Calculated properties

Task: estimate the RPBE result for a (1 1 1)-oriented surface of LaYSn$_6$ in Fm$\bar{3}$m, no. 225 (slab: large).
Answer: ΔE_F (RPBE) -1.62 eV, RPBE E$_{ad}$(NH$_3$) -0.71 eV and ΔE(*F) − ΔE(*NH$_3$) (GGA-RPBE) -0.91 eV

Q: What does RPBE give for a (1 0 1)-oriented surface of L10 FePt in P4/mmm, no. 123 (slab: large)?
A: The ΔE_F (RPBE) is -0.46 eV.